Calculated properties

r2SCAN+rVV10 run on I6 Mn1 Rb2 [I4/m] finished: volume = 38.5 Å³ per atom